First-principles data

compound & symmetry & system & method & remark & magnetic moment [μB per atom] \\
\hline
CuMnCl₄ & Cmmm, No. 65 & - & AM05 & doubtful: it relaxed to a cell whose proportions differ from the given one's by over 8% & 0.67 \\
FeCoB₂ & Pmc2₁, No. 26 & -3.6% (001) biaxial strain & vdW-DF-C09 & - & 0.29 \\
MnZrO3 & R3c & -1% biaxial strain in the (0001) plane & r²SCAN & - & 0.00 \\
TiCrNbN₃ & Imm2, No. 44 & at p = 16 GPa & GGA-PBE & - & 0.32 \\
V2Si3C3Sn2 & P3m1 & - & DFT-LDA & - & 0.38 \\
CrTiCN & Cm & +3.6% uniaxial strain along [010] & LAK & - & 0.00 \\
FeIr3 & Pm-3m & - & revPBE & not the ground state & 0.79 \\
AgCoAs2O7 & P21 & - & PBE+U & - & 0.18 \\